Calculated properties

CsTbSe4 (P4/nbm)
functional: r2SCAN+rVV10
formation energy: -1.39 eV/atom

C7H10N2O2 (P-1)
functional: r2SCAN+rVV10
formation energy: -0.34 eV/atom